Calculated properties

Within HSE06 hybrid DFT, GdAg15Al7[BO3(OH)](BO4)7 in P1 is found to have a calculated band-gap energy of 2.49 eV.
ordered ZnSe0.5S0.5 in #115 was studied in HSE06 hybrid DFT, where its calculated band-gap energy equals 2.82 eV.
Ca7O48PoTa16 in #6 was studied in r2SCANh, where its calculated band-gap energy equals 1.76 eV.
Within HSE06 hybrid DFT, F12H12N3NaSn4 in #1 is found to have a calculated band-gap energy of 5.00 eV.
Within HSE06 hybrid DFT, Sr19O18(O2) in P4/n is found to have a calculated band-gap energy of 4.24 eV.
B2CsO5TlZn in #2 was studied in HSE06 hybrid DFT, where its calculated band-gap energy equals 4.73 eV.
AgMg2GaSe4 in I-42m was studied in HSE06 hybrid DFT, where its calculated band-gap energy equals 2.53 eV.
CaCu12Be5Ge6Se24 in C2 was studied in HSE06 hybrid DFT, where its calculated band-gap energy equals 1.03 eV.
Within HSE06 hybrid DFT, Ca3Si2Te6 in #163 is found to have a calculated band-gap energy of 2.42 eV.
Ge11Sc16Se in #81 was studied in r2SCAN meta-GGA, where its calculated band-gap energy equals 0.00 eV.
AlCuGeN4Sn in #82 was studied in HSE06 hybrid DFT, where its calculated band-gap energy equals 1.39 eV.
ISbZn2 in #122 was studied in HSE06 with spin-orbit coupling, where its calculated band-gap energy equals 1.85 eV.
Ac2Th2O7 in Fd-3m (no spin) was studied in r2SCAN meta-GGA, where its calculated band-gap energy equals 3.00 eV.
Within r2SCAN meta-GGA, AgO2Pt in #47 is found to have a calculated band-gap energy of 0.00 eV.
Bi7Ga16O36Tl in #6 was studied in r2SCANh, where its calculated band-gap energy equals 2.35 eV.
Dy10O34Si9Ti in #8 was studied in HSE06 hybrid DFT (remark: 4f levels left out), where its calculated band-gap energy equals 3.83 eV.